Computed values

| compound | case | theory | remark | quadrupole coupling eQVzz/h of ¹⁷O [MHz] | net spin on the atom (in its Voronoi cell) [electrons] |
|---|---|---|---|---|---|
| m-HfO2 | Sc on the Hf site next to C on the O site, charge +1, spin 1, on the O site with 3 Hf at a mean 2.08 Å, about C1 symmetry, nucleus: O with 4 Hf at 2.16 to 2.29 Å, 2.65 Å from the atom with the most spin | r²SCAN on HSE06 geometries | the ground state is unsure | -0.85 | 0.028 |